Simulation summary

Zr at the coincidence interface of Ru(0001) with β-Si3N4(0001), substituting on the most open Ru site, one solute atom per 1.58 nm², matched at 25:3 surface cells, rotated by 30°, Si3N4 strained by 2.6% and 2.6% / DFT (r2SCAN) (remark: not checked against measurements; an idealized interface, with no sites tried inside the Si3N4) / E<sub>seg</sub> vs. substitutional solute in bulk Ru (E<sub>seg</sub> < 0: segregation favored): -2.14 eV
Mg-substituted wurtzite ZnO (16.7% cation-site substitution), (0001) film at -1% biaxial strain, one quasi-random Zn40Mg8O48 cell, single domain / r2SCAN+rVV10 (remark: not checked against measurements) / 33 component of the piezoelectric stress tensor e: 1.24 C m⁻² / 31 component of the piezoelectric stress tensor e: -0.72 C m⁻² / 15 component of the piezoelectric stress tensor e: -0.55 C m⁻² / effective e<sub>31</sub> of a clamped film: -1.34 C m⁻²
a-InGaZnO<sub>4</sub> model prepared by cooling at 270 K/ps, O atom (bonded to 3 In; 3.78 Å from the defect) at an O vacancy (charge +2; the missing O was bonded to 2 In and 1 Ga; nearest metals In at 2.6 Å, In at 2.6 Å, Zn at 2.8 Å, In at 2.9 Å and Ga at 3.1 Å) / HSE06 on r2SCAN geometries (remark: such values missed their lab check; a learned potential made the glass) / ¹⁷O QCC (C_Q): 4.71 MHz
gas-phase reaction between MoO<sub>2</sub>I<sub>2</sub> and HCl yielding the addition product MoO(OH)ClI<sub>2</sub> / PBE0-D3(BJ)//ωB97X-D3(BJ) (remark: not checked against measurements; part of the path wasn't followed, so the barrier may be higher) / enthalpic barrier at 298 K from infinitely separated reactants along the singlet reaction path: 44.1 kJ mol⁻¹
amorphous In-Ga-Zn oxide (In:Ga:Zn = 2:1:1), In atom (neighbours O at 2.05, 2.12, 2.16, 2.19 and 2.23 Å; H at 2.02 Å; nearest metal Zn at 3.01 Å; 2.02 Å from the defect) at interstitial H (charge 0; as H on metal; nearest metals Zn at 1.8 Å, Zn at 1.9 Å, In at 2.0 Å, Zn at 2.4 Å and Ga at 3.2 Å) / LAK on r2SCAN geometries (remark: a learned potential made the glass; this form is never the stable one in HSE06) / local s spin magnetization inside the PAW sphere: -0.004 electrons / p-projected spin density integrated over the atomic PAW sphere: 0.002 electrons / d component of the site-projected spin magnetisation (PAW sphere): 0.015 electrons
CHCCH adsorbed on Si-terminated IrSi(011) (axes b < a < c) / rev-vdW-DF2 / net charge of the adsorbed species by Bader analysis: -1.48 e / adsorption-induced work function change at a coverage of one adsorbate per 1.57 nm²: -0.20 eV / highest harmonic vibrational frequency of the adsorbate: 3022 cm^-1
(110) surface of molybdenum with a 2×1 superstructure of oxygen in threefold hollows at half-monolayer coverage, N atom (bonded to 2 C and Hf) of intact adsorbed HfCp(NMe2)3, coverage 0.89 per nm² / r2SCAN ΔSCF on r2SCAN+rVV10 geometries (remark: not checked against measurements; at best metastable, as a reacted form is lower) / initial-state part of the N 1s shift (relative to N bonded to 2 C and Hf in gaseous HfCp(NMe2)3, after adding the adsorbate-free surface's work function): 1.67 eV
charge-compensated Pr-doped tetragonal HfO<sub>2</sub> (P42/nmc) with Pr on 6.25% of cation sites and vacancies on 1.56% of O sites, stress-free, one quasi-random Hf30Pr2O63 cell / DFT-LDA (remark: the same calculation in r2SCAN+rVV10 missed its lab check; the tetragonal cell is distorted, and is tetragonal only on average; the cell is held, and may deform if free; linear only in small fields) / direction-averaged clamped-strain static permittivity: 33.4 / smallest principal static relative permittivity, strain-clamped: 21.2 / second-largest principal static permittivity at constant strain: 35.4 / ε<sub>max</sub>^S (static, largest principal value): 43.5
the reaction SiF* → F* + Si* on Si-terminated MnP-type RhSi(011) (axes b < a < c) / rev-vdW-DF2 / F–Si distance in the transition state, breaking bond: 1.75 Å / magnitude of the imaginary frequency at the transition state in the rigid-slab approximation: 101 cm^-1 / Bader charge on the adsorbate in the transition state (net): 0.23 e / ΔE<sub>ZPE</sub>‡ for the forward reaction: -0.02 eV
amorphous SiOₓ with x = 1.75 (modelled as Si40O70), reaction Si-O + NH3 → Si-NH2 + H-O of one molecule with one Si-O bond, at one 1.63 Å bond picked for a low product, with the attacked Si bonded to 4 O, and the leaving O to 2 Si at an angle of 139° to the bond / r2SCAN+rVV10 (remark: not checked against measurements; the glass is a bond-switching model) / insertion energy of the intact molecule from the gas phase to a site beside the bond in the empty glass: -0.42 eV
gas-phase abstraction Pt(acac)2 + OH → Pt(CH3C(O)CHC(CH2)O)(acac) + H2O, acac: acetylacetonate / transition-state theory with Eckart tunneling on ωB97M-V//ωB97X-D3(BJ) (remark: not checked against measurements) / decadic logarithm of the reaction rate constant in cm³ per molecule per second at 100 °C in the high-pressure limit: -12.7 / decadic logarithm of the reaction rate constant in cm³ per molecule per second at 200 °C in the high-pressure limit: -12.7 / decadic logarithm of the reaction rate constant in cm³ per molecule per second at 300 °C in the high-pressure limit: -12.6 / decadic logarithm of the reaction rate constant in cm³ per molecule per second at 400 °C in the high-pressure limit: -12.5
amorphous In-Ga-Zn oxide (In:Ga:Zn = 1:3:6), Zn atom (bonded to 4 O; 3.11 Å from the defect) at an O vacancy holding one H (charge +1; as H on metal; the missing O was bonded to 2 Ga and 1 Zn; nearest metals Ga at 1.8 Å, Zn at 2.3 Å, Ga at 2.3 Å, Zn at 3.1 Å and Ga at 3.1 Å) / LAK on r2SCAN geometries (remark: such values missed their lab check; a learned potential made the glass) / C_Q(⁶⁷Zn): -22.3 MHz
InCl<sub>3</sub> on wurtzite-type ZnO(10-10) bearing 3.0 singly coordinated OH, 3.0 bridging OH and 3.0 molecular H<sub>2</sub>O per nm², coverage 0.75 per nm², intact / r2SCAN+rVV10 (remark: a bond of the surface opens) / energy cost of deforming the surface to its adsorbed geometry: 2.61 eV / ΔE<sub>def</sub> of the adsorbate: 1.66 eV / interaction energy between the distorted adsorbate and distorted surface: -6.69 eV / ΔE<sub>c</sub>,nl on adsorption (nonlocal dispersion term): -0.52 eV / ΔE<sub>ZPE</sub> on adsorption: 0.03 eV / highest harmonic wavenumber of the adsorbate: 330 cm^-1
NH<sub>2</sub>/NH-terminated amorphous Si<sub>3</sub>N<sub>4</sub> (4.3 NH<sub>2</sub>/nm², 4.3 NH/nm²), MoF6 adsorbed on a full inhibitor layer of acetic acid (bound by AcOH + NH2* → C2H3O2* + NH3; 4.3 per nm²), 1.16 nm² cell, gas at 10 Pa / transition-state theory on r2SCAN+rVV10 (remark: not checked against measurements; one patch of a glass that a learned potential made; the slab has a lower form; with estimated vibrations) / log₁₀ of the equilibrium fractional surface coverage of the undissociated molecule at 400 °C, reactions excluded: -7.8
amorphous HfO<sub>2</sub> with 6.7 OH/nm², reaction O-H* + Hf(NMe2)4 → O-Hf(NMe2)3* + HNMe2 (Hf(NMe2)4 = tetrakis(dimethylamido)hafnium) at a full inhibitor layer of methanesulfonic acid (bound by MeSO3H + OH* → CH3SO3* + H2O; 4.2 per nm²), less one molecule per cell,, 1.19 nm² cell / optB88-vdW//r2SCAN+rVV10 (remark: not checked against measurements; an unconfirmed saddle; one patch of a glass that a learned potential made; the reference layer relaxed to a lower form) / apparent activation energy relative to the separated reactants: -0.80 eV / activation energy from the adsorbed state: 0.31 eV / ΔE<sub>TS</sub> = E<sub>TS</sub>(with inhibitor) − E<sub>TS</sub>(without inhibitor), best site on each surface: 1.22 eV
bare (100)-oriented TiN surface, ordered monolayer of the phosphonic acid C8H19O3P (R-PO(OH)2 → RPO3H* + ½ H2, R = octyl), 4.48 molecules per nm², 2 per cell / rev-vdW-DF2 / number of gauche defects in the tails: 0 per cell / avg. no. of bonds to substrate: 2 per molecule / mean d(O_mol–Ti_surf): 2.07 Å
fragmentation of a free HfBr molecule into Hf⁺ + Br⁻ by inelastic electron scattering / ωB97M-V//ωB97X-D3(BJ) (remark: not checked against measurements; includes a large, rough spin-orbit shift; spin-contaminated; an atom's spin-orbit lowering may be too small) / 0 K thermochemical threshold energy: 7.49 eV
one Sc atom on suspended single-layer 1H-MoSe<sub>2</sub> with a vacancy cluster of one Mo plus its six nearest-neighbour Se atoms / HSE06+rVV10 on r2SCAN+rVV10 geometries (remark: the same calculation in r2SCAN+rVV10 missed its lab check; includes a lasting relaxation of the sheet; the empty opening is metastable) / depth of the deepest binding site below the free-atom energy (positive if bound): 6.71 eV / energy at the most stable site relative to an adatom on the pristine sheet: -5.10 eV
gaseous TaH2Cl, name: chlorodihydridotantalum / ωB97M-V//ωB97X-D3(BJ) (remark: not checked against measurements; a ground state's spin is unsure) / adiabatic EA: 1.03 eV / vertical detachment energy (VDE) of the anion: 1.28 eV
H-terminated Ge(100)-(2×1), one H per surface dimer atom, reaction Ge2H6 → GeH3* + GeH3*, 1.28 nm² cell / r2SCAN+rVV10 (remark: not checked against measurements) / ΔE, separated reactants → adsorbed products: -0.28 eV
the reaction CH2NC* + O* → CHNC* + OH* on Co(0001) / harmonic transition-state theory on optB88-vdW//rev-vdW-DF2 (remark: the same calculation in rev-vdW-DF2 missed its lab check on barriers) / log₁₀(k<sub>1</sub>/s⁻¹), forward step, per site with θ = 1 for each adsorbed reactant, T = 200 °C: -0.4 / log₁₀(k<sub>1</sub>/s⁻¹), forward step, per site with θ = 1 for each adsorbed reactant, T = 300 °C: 1.9 / log₁₀(k<sub>1</sub>/s⁻¹), forward step, per site with θ = 1 for each adsorbed reactant, T = 400 °C: 3.5 / 300 °C reverse rate constant per site at unit coverages, log10(k/s⁻¹): 5.0
amorphous In-Ga-Zn-O (In:Ga:Zn = 4:2:3), O atom (bonded to 2 In, 1 Ga and 1 Zn; 2.28 Å from the defect) at an O vacancy (charge 0; the missing O was bonded to 2 In and 2 Ga; nearest metals Ga at 1.5 Å, Ga at 1.9 Å, In at 2.4 Å, In at 2.5 Å and Zn at 3.5 Å) / HSE06 on r2SCAN geometries (remark: such values missed their lab check; a learned potential made the glass; it may ionize in a larger cell) / ¹⁷O QCC (C_Q): 2.12 MHz
WC-type tantalum(III) nitride, substitutional vanadium impurity at the tantalum site / RPBE (remark: not checked against measurements) / trace of the relaxation volume tensor: -3.8 Å³ / slope of the defect formation energy versus biaxial strain in the (001) plane (tensile positive): 101 meV/% / dE_f/dε (uniaxial stress ∥ [100], tensile ε > 0): 36 meV/%
Ca adatom on a free-standing 1H-TaS<sub>2</sub> monolayer containing a single top-layer S vacancy / RPBE on rev-vdW-DF2 geometries (remark: the same calculation in r2SCAN+rVV10 missed its lab check; a site away from the opening is lower) / depth of the deepest binding site below the free-atom energy (positive if bound): 3.50 eV / energy at the most stable site relative to an adatom on the pristine sheet: 0.68 eV
H interstitial in amorphous In-Ga-O (In:Ga = 2:1), charge -1, with H bonded to Ga at 1.53 Å, and 2.59 Å from the nearest O / DFT (r2SCAN) (remark: a learned potential made the glass; this method's wavenumbers just missed their lab check) / maximum harmonic vibrational wavenumber of H: 2013 cm^-1 / net Bader charge of H: -0.37 e
the reaction MoI2* → MoI* + I* on Si-terminated hexagonal MoSi2(10-11) / optB88-vdW//rev-vdW-DF2 (remark: this method puts whole depositions too far uphill; the surface itself rearranges) / reaction energy with each species adsorbed separately: -0.27 eV
clean Si(001)-(2×1) under +1.5% biaxial strain, reaction As (adatom) + Si (top layer) → As (top layer) + Si (adatom) (an adatom's exchange into the top layer), 2.44 nm² cell / r2SCAN+rVV10 (remark: a bare dimer is flat rather than buckled in some state; on this stretched face a flat dimer may be lower) / change in zero-point energy on reaction: 0.01 eV
Cu(111) (clean surface), reaction [CHO2]* + Hf(NMe2)4 → NMe2* + [CHO2]Hf(NMe2)3* (Hf(NMe2)4 = tetrakis(dimethylamido)hafnium) at a full inhibitor layer of HCOOH (bound by HCOOH → CHO2* + ½ H2; 6.7 per nm²), 1.48 nm² cell, gas at 10 Pa / transition-state theory on r2SCAN+rVV10 (remark: not checked against measurements; from a constrained structure, not a true saddle; with estimated vibrations) / base-10 logarithm of the Arrhenius A factor for reaction from the adsorbed precursor state in s⁻¹ at 250 °C: 13.1 / log10[k(250 °C)/s⁻¹] for the adsorbed precursor state reacting: 2.1
RuCl3 + F⁻ channel of DEA to gaseous RuFCl3 / PBE0-D3(BJ)//ωB97X-D3(BJ) (remark: not checked against measurements; a ground state's spin is unsure) / 0 K thermochemical threshold energy: -0.10 eV
single As-for-Pt substitution in the uppermost atomic plane of Pt(111) / rev-vdW-DF2 (remark: this method missed its lab check on pure metals) / substitutional incorporation energy (As source: gaseous AsH<sub>3</sub> minus 3/2 H<sub>2</sub>, Pt sink: crystalline Pt): -1.72 eV / seg. energy (ref. like site at depth 4.6 Å, negative favors this site): -0.81 eV
anatase TiO2 with 2 Y for Ti and 1 Mo for Ti in 8 formula units, lowest arrangement found, stress-free, space group P1, the ideal anatase cell's axes a ≤ b, single domain at 0 K and fixed strain / DFT-LDA (remark: the same calculation in r2SCAN+rVV10 missed its lab check; the anatase cell is partly reconstructed; the cell is polar, so this may be a frozen ferroelectric's response) / dielectric constant along b between fields of ±1 MV/cm: 63.4 / induced polarization along b at 1 MV/cm (stiffer sense): 5.39 μC cm⁻² / energy stored per unit volume in a 1 MV/cm field along the stiffer of the ±b directions: 2.32 J/cm³ / change in polarization on applying 1 MV/cm along the softer of the ±b directions: 5.67 μC cm⁻² / stored energy density at 1 MV/cm along the b axis for the softer field polarity: 2.40 J/cm³
aqueous reaction between HF and Si(OH)<sub>3</sub>-CH<sub>2</sub>SiH<sub>3</sub> (a cluster analogue of SiC or SiCO) that breaks the Si–C linkage, no further explicit waters, etchant at 1 mol/L, associative path / ωB97M-V/C-PCM//B3LYP-D4 (remark: this method missed its lab check) / Gibbs free energy barrier at 25 °C (largest rise from the reactants or any preceding minimum): 159.4 kJ mol⁻¹ / log10 of the reaction rate per bond in 1/s from the Eyring equation at 25 °C with 1 M etchant: -15.1